Calculated properties

According to LDA, CaCo₂O₆ in P3̄1m has a magnetization M of 0.44 μB per atom.

At the optB86b-vdW level, β-TiBr₃ shows a magnetization M of 0.05 μB per atom.

At the r²SCAN+rVV10 level, L12 Ni₃Co in Pm3̄m (ε_biax = +2.4% in the (001) plane, all other strains zero) (remark: doubtful: the cells may be in different spin or electronic states, so their differences needn't come from the stated change) shows a magnetization M of 1.06 μB per atom. As measured, unstrained Co0.25Ni0.75 (alloy, Fm-3m) has a saturation moment per atom of 0.89 μB.

According to PBEsol, Ba₃FeBi₂O₉ in P3̄m1 (P = 6 GPa) has a magnetization M of 0.23 μB per atom.